{"compound": "pyrochlore Nd2Pt2O7", "method": "DFT-r2SCAN", "high-frequency dielectric constant ε∞": 6.77, "ionic part of the relative permittivity": 8.65, "optical index n": 2.60, "double refraction": 0.000, "sub-bandgap reflectance": 0.198, "electronic contribution to the polarizability [Å³ per formula unit]": 22.3}
{"compound": "BaCa2In6O12", "space_group": "P-6", "method": "DFT-r2SCAN", "high-frequency dielectric constant ε∞": 4.23, "ionic part of the relative permittivity": 11.6, "optical index n": 2.06, "double refraction": 0.028, "sub-bandgap reflectance": 0.120, "electronic contribution to the polarizability [Å³ per formula unit]": 34.2}
{"compound": "PrBi2O4Br", "space_group": "P4/mmm", "method": "DFT-HSE06", "high-frequency dielectric constant ε∞": 5.20, "optical index n": 2.28, "double refraction": 0.187, "sub-bandgap reflectance": 0.152, "electronic contribution to the polarizability [Å³ per formula unit]": 20.5}
{"compound": "La2CuFeO6", "space_group": "C2/m", "method": "DFT-HSE06", "high-frequency dielectric constant ε∞": 8.19, "optical index n": 2.86, "double refraction": 0.098, "sub-bandgap reflectance": 0.232, "electronic contribution to the polarizability [Å³ per formula unit]": 19.9}